DFT results

At the r2SCAN level, an O atom (bonded to 2 In and 1 Ga; to 2 In and 2 Ga without the defect; 3.50 Å from the defect) at interstitial H (charge +1; as a hydroxyl; nearest metals Zn at 2.3 Å, Zn at 2.4 Å, Zn at 2.5 Å, In at 2.5 Å and In at 2.7 Å) in amorphous InGaZnO4 (remark: such values missed their lab check; a learned potential made the glass) shows a ¹⁷O C_Q of 3.44 MHz and a quadrupolar asymmetry parameter ηQ of 0.39.